Relaxed structures from a DFT study of interstitial B in MgZn7Se8 (F-43m)

They can include metastable forms and reference structures, such as a clean host or a free molecule. Learned potentials proposed many of the starting structures, and made any amorphous part.

A periodic cell (BMg8Se64Zn56, charge +3), relaxed in r2SCAN:
129
Lattice="-11.4043 0 11.4043 0 11.4043 11.4043 -11.4043 11.4043 0" pbc="T T T"
Zn -2.974 2.969 0.126
Zn -8.443 8.438 0.117
B -11.407 11.396 0.068
Zn -2.805 0.064 2.8
Zn -0.075 2.795 2.801
Zn -2.871 5.704 2.843
Zn -5.708 8.537 2.837
Zn -11.346 8.605 2.8
Zn -8.61 11.341 2.802
Se -4.282 4.267 4.263
Se -7.137 7.122 4.262
Se -9.984 9.977 4.278
Se -12.836 12.823 4.281
Zn -8.41 2.994 5.54
Zn -3.001 8.406 5.538
Zn -2.868 2.853 5.702
Zn -5.714 5.692 5.674
Zn -8.555 8.542 5.696
Zn -14.235 8.578 5.665
Zn -11.407 11.404 5.709
Mg -5.745 11.417 5.681
Zn -8.585 14.231 5.669
Mg -11.389 17.059 5.684
Se -7.127 4.281 7.133
Se -4.294 7.112 7.122
Se -9.957 7.153 7.141
Se -7.171 9.942 7.148
Se -12.831 9.98 7.11
Se -9.989 12.821 7.115
Se -15.658 12.851 7.146
Se -12.869 15.639 7.151
Zn -5.669 2.867 8.529
Zn -14.256 5.745 8.536
Zn -8.544 5.743 8.532
Zn -2.871 5.67 8.526
Zn -5.742 8.536 8.526
Zn -17.078 8.562 8.537
Zn -11.398 8.567 8.523
Zn -14.245 11.413 8.528
Zn -8.58 11.387 8.532
Zn -11.427 14.229 8.535
Zn -5.752 14.251 8.534
Zn -8.567 17.069 8.538
Zn -11.326 3.007 8.565
Zn -3.015 11.324 8.569
Zn -19.806 11.496 8.562
Zn -11.496 19.8 8.566
Se -12.834 7.148 9.95
Se -7.156 7.154 9.946
Se -9.953 9.937 9.923
Se -7.157 12.824 9.948
Se -12.87 12.853 9.928
Se -15.654 15.651 9.942
Se -9.987 15.652 9.95
Se -9.954 4.317 10.006
Se -4.328 9.946 10.003
Se -15.665 9.975 9.951
Se -18.49 12.857 10.008
Se -12.863 18.481 10.005
Zn -8.62 2.787 11.376
Zn -11.426 5.764 11.387
Zn -14.271 8.542 11.389
Zn -8.56 8.558 11.373
Zn -2.795 8.613 11.37
Zn -17.049 11.385 11.388
Mg -11.417 11.388 11.371
Zn -5.766 11.424 11.385
Zn -8.567 14.245 11.388
Zn -14.253 14.25 11.372
Zn -11.385 17.046 11.386
Mg -17.11 17.101 11.42
Se -21.583 12.63 12.656
Se -12.643 21.57 12.653
Se -12.825 4.291 12.808
Se -15.662 7.147 12.842
Se -9.976 7.133 12.81
Se -12.876 9.938 12.835
Se -18.521 9.985 12.806
Se -7.139 9.972 12.808
Se -15.678 12.836 12.809
Se -9.96 12.849 12.831
Se -4.299 12.818 12.808
Se -18.624 15.593 12.834
Se -7.172 15.636 12.845
Se -12.839 15.672 12.806
Se -9.99 18.511 12.808
Se -15.6 18.616 12.828
Zn -8.572 5.685 14.232
Zn -11.421 8.549 14.2
Zn -5.694 8.563 14.225
Zn -14.263 11.396 14.2
Zn -8.556 11.413 14.2
Zn -17.128 14.242 14.232
Zn -11.4 14.255 14.196
Zn -5.715 14.263 14.248
Zn -14.248 17.121 14.225
Zn -8.547 17.099 14.245
Se -12.84 7.136 15.627
Se -15.671 9.968 15.62
Se -9.963 9.95 15.627
Se -18.631 12.84 15.573
Se -7.149 12.829 15.628
Se -12.862 12.853 15.628
Se -21.378 15.582 15.568
Se -15.685 15.68 15.647
Se -9.978 15.656 15.623
Se -18.541 18.532 15.648
Se -12.849 18.621 15.569
Se -15.593 21.364 15.567
Zn -11.411 11.403 16.872
Zn -8.558 8.544 17.08
Zn -14.271 14.262 17.08
Zn -17.11 17.11 17.078
Mg -11.435 17.134 17.079
Mg -17.076 22.773 17.083
Se -12.87 9.943 18.48
Se -9.961 12.853 18.48
Se -18.552 15.67 18.488
Se -15.676 18.545 18.49
Se -15.631 12.863 18.576
Se -12.873 15.622 18.577
Se -21.356 18.586 18.577
Se -18.599 21.344 18.577
Mg -11.411 11.395 19.87
Se -15.631 15.621 21.298
Se -18.588 18.578 21.303
Se -12.666 12.659 21.626
Se -21.544 21.541 21.626
Mg -17.118 17.09 22.777

A periodic cell (BMg4Se32Zn28, atomic moments summing to 0.7 μB), relaxed in r2SCAN:
65
Lattice="0 11.4043 0 -11.4043 0 0 0 0 11.4043" pbc="T T T"
Zn -2.927 2.959 0.047
Zn -11.397 5.632 0.004
Zn -2.883 8.539 0.016
Zn -8.445 8.485 0.051
Se -4.339 1.448 1.377
Se -9.967 1.457 1.431
Se -7.192 4.227 1.433
Se -1.442 4.293 1.435
Se -9.964 7.085 1.386
Se -4.28 7.131 1.442
Se -1.471 9.941 1.422
Se -7.127 9.977 1.442
Zn -8.567 0.011 2.817
Zn -2.893 0.02 2.776
Zn -5.741 2.842 2.839
Zn 0.001 2.873 2.816
Zn -8.577 5.669 2.845
Zn -2.889 5.678 2.836
Zn -5.743 8.516 2.83
Zn -0.004 8.513 2.785
Se -1.46 7.113 4.148
Se -4.315 9.968 4.124
Se -7.192 1.458 4.227
Se -1.487 1.488 4.172
Se -9.957 4.227 4.239
Se -9.96 9.94 4.179
Se -4.318 4.275 4.263
Se -7.158 7.108 4.262
Zn -2.801 8.643 5.51
Zn -0.117 11.332 5.466
Zn -8.593 2.815 5.711
Zn -2.878 2.859 5.67
Zn -5.7 5.734 5.701
Mg -0.037 5.696 5.664
Zn -8.577 8.555 5.668
Mg -5.722 11.379 5.657
B -1.48 9.969 6.324
Se -10.05 1.364 7.047
Se -4.222 7.192 7.042
Se -4.259 1.439 7.136
Se -1.484 4.232 7.126
Se -7.137 4.272 7.087
Se -9.969 7.15 7.139
Se -7.18 9.928 7.124
Se -1.131 10.264 8.141
Zn -5.739 2.846 8.515
Zn -0.027 2.813 8.496
Zn -8.561 5.668 8.515
Zn -2.883 5.71 8.486
Zn -5.708 8.524 8.489
Zn -8.601 11.379 8.493
Zn -3.093 0.217 8.854
Zn -11.181 8.307 8.87
Se -7.176 1.427 9.919
Se -9.993 4.251 9.926
Se -4.279 4.259 9.884
Se -7.152 7.128 9.888
Se -1.467 7.037 10.034
Se -4.382 9.951 10.032
Se -1.498 1.609 10.058
Se -9.799 9.914 10.065
Zn -5.801 0.021 11.399
Zn -8.581 2.839 11.372
Mg -5.728 5.678 11.375
Mg -0.015 11.398 11.358

A periodic cell (BMg4Se32Zn28, charge -1), relaxed in r2SCAN with forces of up to 0.14 eV/Å left:
65
Lattice="0 11.4043 0 -11.4043 0 0 0 0 11.4043" pbc="T T T"
Zn -2.826 8.569 -0.001
Se -9.996 7.167 1.284
Se -9.875 1.44 1.386
Se -4.244 1.433 1.388
Se -7.124 4.277 1.434
Se -1.365 4.255 1.35
Se -4.152 7.164 1.441
Se -7.046 9.974 1.406
Se -1.413 9.973 1.421
Zn -8.829 5.539 2.631
Zn -0.06 2.701 2.743
Zn -8.461 0.017 2.795
Zn -5.641 2.883 2.837
Zn -2.763 5.688 2.814
Zn -11.367 8.555 2.815
Zn -2.847 11.38 2.817
Zn -5.719 8.44 2.949
Se -1.423 1.368 4.241
Se -7.091 1.475 4.205
Se -10.057 4.016 4.151
Se -4.107 4.197 4.231
Se -1.364 7.156 4.228
Se -4.153 9.941 4.223
Se -9.988 10.078 4.207
B -6.399 7.118 4.296
Se -8.247 6.662 4.681
Zn -5.37 5.893 5.526
Mg -5.629 11.391 5.644
Zn -11.362 0.06 5.679
Zn -2.75 2.817 5.695
Zn -8.454 2.914 5.668
Mg -11.236 5.71 5.655
Zn -2.751 8.584 5.696
Zn -8.802 8.718 5.822
Se -6.987 4.349 7.034
Se -9.891 1.454 7.086
Se -4.201 1.463 7.13
Se -1.359 4.251 7.116
Se -7.116 9.929 7.109
Se -1.352 10.036 7.128
Se -4.077 7.161 7.202
Se -10.047 7.216 7.341
Zn -8.478 0.026 8.513
Zn -2.823 0.02 8.527
Zn -11.329 2.86 8.519
Zn -5.683 2.889 8.474
Zn -8.457 5.705 8.466
Zn -5.625 8.534 8.516
Zn -2.744 5.665 8.561
Zn -0.047 8.623 8.665
Se -7.061 1.446 9.935
Se -1.409 1.48 9.898
Se -4.202 4.232 9.911
Se -9.89 4.285 9.928
Se -7.096 7.168 9.908
Se -9.868 9.994 9.926
Se -1.421 7.132 10.003
Se -4.233 9.995 9.95
Zn -11.37 5.684 11.312
Mg -11.364 0.013 11.356
Zn -5.67 0 11.376
Zn -2.822 2.846 11.367
Zn -8.483 2.859 11.364
Mg -5.622 5.734 11.388
Zn -8.466 8.588 11.365

A periodic cell (BMg8Se64Zn56, charge +1), relaxed in r2SCAN:
129
Lattice="-11.4043 0 11.4043 0 11.4043 11.4043 -11.4043 11.4043 0" pbc="T T T"
Mg -5.661 5.66 0.027
Zn -8.529 8.532 0.022
Mg -11.359 11.357 0.036
Zn -2.782 2.782 0.06
Zn -5.687 2.836 2.855
Zn -8.534 5.685 2.863
Zn -2.835 5.688 2.854
Zn -11.377 8.532 2.867
Zn -5.684 8.534 2.863
Zn -14.226 11.379 2.871
Zn -8.532 11.377 2.868
Zn -11.376 14.228 2.872
Se -4.266 4.266 4.275
Se -7.115 7.113 4.284
Se -9.961 9.958 4.294
Se -12.818 12.817 4.289
Zn -8.545 2.837 5.707
Mg -11.366 5.659 5.738
Zn -5.689 5.691 5.707
Zn -8.534 8.534 5.718
Zn -11.391 11.393 5.703
Mg -5.661 11.365 5.737
Zn -14.252 14.251 5.704
Se -7.125 4.267 7.129
Se -4.267 7.123 7.129
Se -12.882 9.937 7.085
Se -15.654 12.853 7.148
Se -9.936 12.879 7.087
Se -12.856 15.654 7.146
Se -9.933 7.148 7.173
Se -7.148 9.929 7.173
Zn -11.423 8.552 8.509
Zn -14.265 11.392 8.536
Zn -8.547 11.423 8.512
Zn -17.1 14.252 8.547
Zn -11.387 14.27 8.533
Zn -14.249 17.103 8.548
Zn -11.329 2.779 8.607
Zn -14.184 5.574 8.617
Zn -8.544 5.687 8.565
Zn -5.684 8.543 8.567
Zn -2.781 11.329 8.608
Zn -19.928 11.371 8.566
Zn -5.572 14.187 8.613
Zn -11.368 19.93 8.569
Se -12.871 7.141 9.927
Se -15.714 9.938 9.919
Se -9.986 9.984 9.877
Se -12.874 12.877 9.917
Se -7.138 12.872 9.926
Se -15.65 15.651 9.941
Se -9.938 15.715 9.921
Se -9.948 4.249 10.002
Se -7.16 7.159 9.952
Se -4.252 9.946 10.004
Se -18.519 12.818 9.978
Se -12.818 18.519 9.98
Zn -11.495 5.657 11.307
Zn -8.59 8.592 11.324
Zn -5.658 11.496 11.308
Mg -5.703 5.701 11.406
Zn -14.291 8.547 11.378
Zn -17.103 11.397 11.404
Mg -11.424 11.419 11.379
Zn -19.932 14.228 11.429
Zn -14.26 14.263 11.403
Zn -8.547 14.291 11.378
Zn -11.394 17.106 11.405
Zn -14.229 19.931 11.43
Se -10.149 7.173 12.653
Se -7.174 10.148 12.654
Se -18.507 9.961 12.84
Se -12.926 9.984 12.816
Se -9.986 12.923 12.813
Se -9.96 18.509 12.84
Se -12.799 4.249 12.855
Se -15.631 7.148 12.869
Se -21.319 12.84 12.89
Se -4.252 12.799 12.853
Se -15.71 12.88 12.857
Se -7.15 15.63 12.87
Se -18.557 15.661 12.904
Se -12.881 15.711 12.857
Se -15.663 18.554 12.905
Se -12.843 21.316 12.89
Zn -8.773 5.699 14.032
Zn -5.694 8.781 14.027
Zn -11.479 8.592 14.209
Zn -8.592 11.482 14.209
Zn -14.29 11.424 14.253
Zn -11.422 14.292 14.25
Zn -17.113 14.292 14.355
Zn -14.286 17.12 14.355
Se -7.8 7.807 15.007
Se -12.853 7.161 15.64
Se -15.631 9.933 15.65
Se -10.146 10.145 15.619
Se -7.162 12.852 15.639
Se -9.933 15.63 15.65
Se -21.3 15.657 15.649
Se -15.656 21.303 15.647
Se -18.522 12.821 15.676
Se -12.871 12.87 15.663
Se -12.82 18.524 15.679
Se -15.68 15.685 15.986
Zn -17.92 17.934 16.271
Mg -11.394 5.702 17.092
Zn -14.24 8.547 17.112
Zn -8.778 8.781 17.111
Mg -5.702 11.395 17.092
Zn -11.488 11.488 17.137
Zn -19.843 14.288 17.085
Zn -14.287 19.847 17.083
Zn -14.182 14.183 17.231
B -16.811 16.811 17.385
Se -12.794 9.943 18.545
Se -9.945 12.794 18.543
Se -18.222 15.689 18.515
Se -15.685 18.219 18.514
Se -21.299 18.552 18.538
Se -18.551 21.302 18.538
Se -15.58 12.769 18.625
Se -12.771 15.579 18.625
Zn -19.848 17.122 19.915
Zn -17.116 19.852 19.911
Se -12.808 12.806 21.391
Se -15.58 15.58 21.432
Se -18.524 18.529 21.38
Se -21.313 21.315 21.364

A periodic cell (BMg8Se64Zn56, charge -1), relaxed in r2SCAN:
129
Lattice="-11.4043 0 11.4043 0 11.4043 11.4043 -11.4043 11.4043 0" pbc="T T T"
Zn -8.563 8.563 0.017
Zn -2.852 0.001 2.849
Zn -5.703 2.857 2.847
Zn -8.558 5.713 2.85
Zn -11.408 8.561 2.874
Se -4.275 4.281 4.273
Se -7.129 7.138 4.275
Se -9.965 9.999 4.261
Se -12.832 12.835 4.274
Zn -8.551 2.861 5.696
Zn -2.852 2.854 5.705
Mg -11.399 5.74 5.662
Zn -5.706 5.713 5.701
Mg -0.003 5.699 5.697
Zn -14.221 8.562 5.668
Zn -8.543 8.593 5.698
Mg -17.104 11.403 5.703
Zn -11.382 11.416 5.694
Se -7.129 4.278 7.129
Se -4.279 7.134 7.126
Se -9.939 7.183 7.142
Se -12.815 9.984 7.112
Se -7.136 10.002 7.114
Se -9.952 12.84 7.099
Se -15.654 12.867 7.162
Se -12.868 15.654 7.161
Zn -8.554 5.726 8.544
Zn -0.002 8.542 8.543
Zn -11.396 8.565 8.545
Zn -5.718 8.588 8.521
Zn -14.243 11.404 8.537
Zn -8.548 11.409 8.533
Zn -11.383 14.255 8.525
Zn -11.373 2.835 8.575
Zn -14.252 5.715 8.563
Zn -2.863 5.703 8.565
Zn -17.118 8.578 8.572
Zn -5.715 14.234 8.561
Zn -17.108 14.266 8.569
Zn -8.635 17.126 8.637
Zn -2.811 11.295 8.664
Se -10.001 4.303 9.946
Se -7.154 7.182 9.917
Se -9.938 9.951 9.939
Se -18.553 12.809 9.949
Se -12.83 12.847 9.906
Se -12.824 7.148 9.988
Se -4.296 9.936 10.021
Se -15.664 9.963 9.953
Se -7.146 12.817 10.005
Se -15.644 15.643 9.958
Se -10.011 15.664 10.012
Se -12.827 18.534 9.975
Zn -8.641 2.817 11.33
Mg -17.105 5.705 11.399
Zn -11.402 5.716 11.405
Mg -5.698 5.725 11.413
Zn -14.251 8.572 11.414
Zn -8.547 8.553 11.393
Zn -17.124 11.353 11.351
Mg -11.4 11.402 11.403
Zn -5.713 11.392 11.419
Zn -14.21 14.235 11.391
Zn -8.572 14.25 11.421
Zn -11.415 17.102 11.414
Zn -14.257 19.947 11.417
Mg -11.404 22.786 11.416
Se -15.656 12.727 12.69
Se -18.733 15.695 12.686
Se -12.836 4.284 12.825
Se -9.983 7.145 12.832
Se -18.547 9.981 12.827
Se -4.278 12.834 12.826
Se -12.803 15.681 12.789
Se -9.986 18.538 12.833
Se -15.637 18.597 12.836
Se -15.653 7.173 12.862
Se -12.864 9.962 12.878
Se -7.135 9.963 12.851
Se -21.374 12.854 12.851
Se -9.959 12.856 12.887
Se -7.163 15.651 12.861
Se -12.867 21.347 12.87
Zn -16.978 14.469 13.864
Zn -11.404 2.858 14.246
Zn -8.567 5.682 14.241
Zn -11.413 8.56 14.25
Zn -11.435 14.285 14.244
Zn -17.08 19.932 14.246
Zn -14.256 5.715 14.251
Zn -17.109 8.58 14.258
Zn -14.293 11.425 14.253
Zn -8.557 11.4 14.257
Zn -19.926 11.46 14.277
Zn -14.342 17.02 14.303
B -15.706 15.671 14.861
Se -18.511 12.96 15.499
Se -7.159 12.863 15.648
Se -21.358 15.645 15.646
Se -9.942 15.649 15.642
Se -12.874 18.564 15.611
Se -15.649 21.354 15.646
Se -12.869 7.171 15.651
Se -15.667 9.972 15.662
Se -9.979 9.968 15.684
Se -12.861 12.854 15.702
Se -18.507 18.484 15.69
Se -16.138 15.187 16.696
Zn -19.89 14.238 17.043
Zn -14.273 8.572 17.104
Zn -11.419 11.405 17.084
Mg -17.114 11.552 17.05
Zn -19.949 19.928 17.082
Zn -14.108 14.135 17.411
Zn -17.221 17.215 17.379
Se -12.82 9.963 18.534
Se -9.983 12.82 18.517
Se -18.573 21.336 18.546
Se -12.762 15.701 18.633
Se -21.355 18.561 18.56
Se -15.646 18.61 18.584
Se -15.617 12.703 18.746
Se -18.68 15.672 18.679
Zn -8.565 11.386 19.934
Se -15.644 15.648 21.34
Se -21.356 21.342 21.342
Se -12.84 12.854 21.369
Se -18.573 18.577 21.365
Zn -14.252 14.256 22.797

A periodic cell (BMg8Se64Zn56, atomic moments summing to 0.7 μB), relaxed in r2SCAN:
129
Lattice="-11.4043 0 11.4043 0 11.4043 11.4043 -11.4043 11.4043 0" pbc="T T T"
Mg -5.705 5.706 -0.001
Zn -8.56 8.572 0.017
Mg -11.381 11.391 0.018
Zn -2.843 0.019 2.841
Zn -5.699 2.859 2.85
Zn -8.543 5.712 2.842
Se -4.27 4.283 4.263
Se -7.12 7.133 4.269
Se -9.978 9.98 4.259
Se -12.823 12.843 4.266
Mg -5.702 0.002 5.698
Zn -8.542 2.86 5.689
Zn -2.847 2.86 5.687
Zn -5.696 5.709 5.688
Zn -8.552 8.566 5.689
Zn -11.396 11.409 5.685
Se -7.122 4.278 7.114
Se -4.271 7.129 7.116
Se -9.963 7.161 7.121
Se -12.828 9.965 7.09
Se -7.156 9.972 7.125
Se -9.96 12.832 7.095
Se -15.646 12.869 7.142
Se -12.864 15.649 7.15
Zn -5.693 2.859 8.537
Zn -8.56 5.716 8.511
Zn -2.849 5.705 8.548
Zn -11.399 8.561 8.525
Zn -5.708 8.569 8.516
Zn -14.251 11.399 8.509
Zn -8.56 11.402 8.533
Zn -11.394 14.251 8.518
Zn -11.349 2.839 8.599
Zn -14.256 5.717 8.58
Zn -17.121 8.604 8.596
Zn -2.81 11.322 8.646
Zn -5.712 14.246 8.589
Zn -8.63 17.139 8.634
Se -7.177 7.178 9.898
Se -9.951 9.945 9.928
Se -12.832 12.827 9.892
Se -15.637 15.641 9.937
Se -9.965 4.305 9.976
Se -12.818 7.148 9.98
Se -15.657 9.991 9.975
Se -4.305 9.959 9.998
Se -18.531 12.83 9.955
Se -7.15 12.815 9.991
Se -9.999 15.655 9.995
Se -12.819 18.542 9.957
Zn -14.209 14.229 11.346
Zn -8.582 2.832 11.369
Zn -14.242 2.853 11.404
Zn -11.401 5.72 11.403
Mg -5.707 5.73 11.359
Zn -14.248 8.564 11.406
Zn -8.55 8.561 11.38
Zn -2.826 8.584 11.378
Zn -17.125 11.38 11.371
Mg -11.4 11.399 11.394
Zn -5.713 11.41 11.417
Zn -8.561 14.251 11.42
Zn -11.378 17.13 11.379
Se -15.638 12.769 12.736
Se -12.758 15.648 12.736
Se -12.827 4.289 12.825
Se -9.977 7.148 12.824
Se -18.532 9.985 12.836
Se -7.144 9.978 12.83
Se -4.277 12.84 12.827
Se -18.644 15.701 12.768
Se -9.975 18.541 12.836
Se -15.677 18.648 12.775
Se -15.642 7.163 12.854
Se -12.854 9.951 12.862
Se -9.954 12.85 12.866
Se -21.346 12.868 12.867
Se -7.157 15.646 12.86
Se -12.857 21.357 12.869
Zn -17.038 14.344 13.997
Zn -14.325 17.04 14.032
Zn -11.398 2.867 14.243
Zn -14.25 5.716 14.249
Zn -17.1 8.558 14.244
Zn -11.408 8.558 14.25
Zn -5.685 8.583 14.241
Zn -14.268 11.397 14.248
Zn -11.39 14.279 14.245
Zn -8.575 5.707 14.251
Zn -19.934 11.439 14.277
Zn -8.555 11.411 14.254
Zn -11.43 19.94 14.269
B -15.647 15.711 14.822
Se -12.858 7.166 15.645
Se -15.648 9.949 15.645
Se -18.502 12.938 15.557
Se -7.158 12.861 15.643
Se -21.35 15.656 15.648
Se -9.936 15.655 15.641
Se -12.935 18.496 15.56
Se -15.641 21.364 15.641
Se -9.981 9.981 15.674
Se -12.831 12.836 15.682
Se -18.531 18.541 15.678
Se -15.979 15.39 16.636
Zn -14.231 19.941 17.041
Mg -11.405 5.708 17.107
Zn -14.253 8.558 17.101
Zn -8.562 8.571 17.1
Zn -11.392 11.404 17.103
Mg -17.105 11.455 17.069
Zn -19.921 14.255 17.064
Mg -11.432 17.12 17.053
Zn -14.04 14.042 17.414
Zn -17.325 17.328 17.412
Se -12.818 9.974 18.527
Se -9.968 12.832 18.522
Se -12.78 15.676 18.646
Se -21.351 18.574 18.558
Se -15.658 18.617 18.6
Se -18.566 21.356 18.557
Se -15.637 12.737 18.708
Se -18.651 15.683 18.66
Zn -11.392 8.562 19.946
Zn -8.553 11.407 19.947
Se -21.341 21.354 21.345
Se -12.835 12.856 21.373
Se -15.643 15.649 21.353
Se -18.571 18.583 21.368

A periodic cell (BMg8Se64Zn56, charge +2, atomic moments summing to 0.7 μB), relaxed in r2SCAN:
129
Lattice="-11.4043 0 11.4043 0 11.4043 11.4043 -11.4043 11.4043 0" pbc="T T T"
Zn -8.555 8.55 0.038
Mg -11.381 11.37 0.03
Zn -2.805 2.791 0.076
Mg -5.678 5.668 0.05
Zn -5.705 2.848 2.865
Zn -8.542 5.691 2.87
Zn -2.849 5.694 2.866
Zn -5.692 8.534 2.871
Zn -11.377 8.552 2.854
Zn -14.243 11.389 2.873
Zn -8.556 11.37 2.857
Zn -11.393 14.239 2.872
Se -4.284 4.275 4.278
Se -7.128 7.12 4.284
Se -9.976 9.967 4.301
Se -12.84 12.832 4.289
Zn -8.547 2.843 5.713
Zn -2.872 2.862 5.707
Mg -11.361 5.668 5.733
Zn -5.706 5.698 5.707
Mg -0.019 5.699 5.699
Zn -8.543 8.536 5.714
Zn -2.848 8.538 5.712
Zn -11.415 11.407 5.699
Mg -5.679 11.351 5.733
Se -7.135 4.273 7.13
Se -4.284 7.125 7.128
Se -12.889 9.953 7.109
Se -9.965 12.88 7.108
Se -9.939 7.155 7.175
Se -7.166 9.931 7.175
Se -15.666 12.865 7.154
Se -12.877 15.652 7.155
Zn -5.709 2.859 8.545
Zn -2.87 5.699 8.543
Zn -11.416 8.557 8.513
Zn -14.284 11.415 8.543
Zn -8.566 11.412 8.512
Zn -11.432 14.267 8.546
Zn -11.343 2.792 8.612
Zn -8.548 5.694 8.561
Zn -5.705 8.54 8.557
Zn -2.804 11.327 8.613
Zn -19.943 11.387 8.572
Zn -11.392 19.935 8.568
Zn -14.16 5.564 8.657
Zn -5.573 14.151 8.656
Se -12.873 7.156 9.943
Se -15.714 9.952 9.935
Se -9.992 9.983 9.891
Se -12.894 12.876 9.934
Se -7.165 12.866 9.942
Se -15.663 15.652 9.941
Se -9.966 15.701 9.931
Se -9.962 4.267 10.003
Se -7.173 7.163 9.953
Se -4.281 9.949 10.004
Se -18.529 12.828 9.98
Se -12.839 18.519 9.975
Zn -11.481 5.677 11.334
Zn -8.595 8.588 11.325
Zn -5.687 11.476 11.334
Mg -5.715 5.701 11.391
Zn -14.302 8.558 11.402
Zn -17.123 11.406 11.408
Mg -11.435 11.419 11.384
Zn -19.945 14.237 11.422
Zn -14.284 14.268 11.399
Zn -8.569 14.296 11.4
Zn -11.417 17.112 11.406
Zn -14.244 19.935 11.421
Se -10.125 7.188 12.69
Se -7.2 10.117 12.69
Se -18.517 9.964 12.846
Se -12.924 9.981 12.828
Se -9.997 12.914 12.822
Se -9.976 18.508 12.842
Se -12.814 4.268 12.855
Se -15.639 7.154 12.878
Se -4.281 12.803 12.858
Se -21.333 12.853 12.888
Se -15.714 12.875 12.86
Se -7.167 15.633 12.876
Se -18.567 15.67 12.895
Se -12.889 15.699 12.857
Se -15.684 18.555 12.894
Se -12.864 21.323 12.888
Zn -8.778 5.682 14.036
Zn -5.691 8.773 14.035
Zn -11.488 8.586 14.224
Zn -8.598 11.486 14.219
Zn -14.301 11.409 14.254
Zn -17.178 14.241 14.3
Zn -11.417 14.294 14.253
Zn -14.244 17.174 14.294
Se -7.681 7.669 15.134
Se -12.861 7.162 15.645
Se -10.126 10.117 15.618
Se -7.174 12.855 15.643
Se -15.637 9.928 15.654
Se -18.545 12.812 15.678
Se -12.874 12.865 15.655
Se -9.937 15.631 15.653
Se -21.324 15.672 15.652
Se -12.819 18.537 15.677
Se -15.681 21.317 15.653
Se -15.718 15.707 15.984
Zn -17.8 17.798 16.397
Zn -19.925 14.241 17.045
Zn -14.245 19.919 17.042
Zn -8.779 8.773 17.124
Mg -5.715 11.414 17.102
Zn -11.48 11.475 17.131
Zn -14.161 14.15 17.249
B -16.666 16.648 17.564
Se -12.812 9.951 18.54
Se -9.961 12.803 18.541
Se -18.245 15.708 18.508
Se -15.722 18.231 18.504
Se -21.326 18.556 18.535
Se -18.568 21.317 18.54
Se -15.609 12.779 18.614
Se -12.792 15.599 18.613
Zn -19.932 17.177 19.98
Zn -17.18 19.919 19.976
Se -12.84 12.827 21.384
Se -15.607 15.598 21.429
Se -18.544 18.537 21.403
Se -21.332 21.321 21.357

A periodic cell (BMg4Se32Zn28, charge +3), relaxed in r2SCAN:
65
Lattice="0 11.4043 0 -11.4043 0 0 0 0 11.4043" pbc="T T T"
Zn -8.563 2.824 0.029
Mg -5.676 5.73 0.023
Mg -0.045 11.362 0.016
Se -4.348 1.468 1.377
Se -1.496 4.332 1.361
Se -10.053 7.173 1.369
Se -7.203 10.028 1.385
Se -10.044 1.543 1.457
Se -7.27 4.315 1.452
Se -4.238 7.205 1.482
Se -1.529 9.928 1.478
Zn -8.65 0.028 2.782
Zn -2.931 0.032 2.807
Zn -5.744 2.92 2.769
Zn -0.14 2.928 2.821
Zn -2.886 5.703 2.848
Zn -8.654 5.81 2.835
Zn -5.748 8.612 2.801
Zn -0.03 8.571 2.842
Se -7.2 1.487 4.143
Se -1.496 1.48 4.221
Se -4.358 4.33 4.239
Se -7.196 7.185 4.211
Se -4.265 9.949 4.212
Se -10.053 10.037 4.238
Se -1.355 7.038 4.341
Se -10.27 4.547 4.388
Zn -0.116 0.032 5.613
Zn -8.521 2.794 5.566
Zn -2.875 2.941 5.59
Zn -5.755 5.807 5.608
B -0.175 5.866 5.553
Zn -8.663 8.55 5.589
Mg -5.737 0.016 5.67
Zn -2.884 8.564 5.678
Se -1.31 4.571 6.83
Se -10.293 6.999 6.822
Se -10.044 1.509 7.074
Se -4.252 1.554 7.083
Se -7.218 4.325 7.068
Se -4.344 7.17 7.061
Se -7.277 9.934 7.079
Se -1.488 10.031 7.064
Mg -10.08 4.379 7.172
Zn -2.962 0.004 8.47
Zn -5.727 2.832 8.532
Zn -2.872 5.808 8.456
Zn -0.14 8.539 8.451
Zn -5.734 8.632 8.46
Zn -8.581 11.384 8.533
Zn -0.006 2.567 8.801
Zn -8.249 5.612 8.863
Se -4.265 4.306 9.825
Se -10.043 9.928 9.83
Se -7.199 1.458 9.926
Se -10.049 4.309 9.934
Se -1.5 7.175 9.926
Se -4.348 10.02 9.932
Se -1.615 1.407 9.989
Se -7.127 7.289 9.989
Zn -5.771 0.031 11.369
Zn -2.969 2.927 11.38
Zn -0.125 5.807 11.39
Zn -8.657 8.639 11.384
Zn -2.925 8.6 11.371
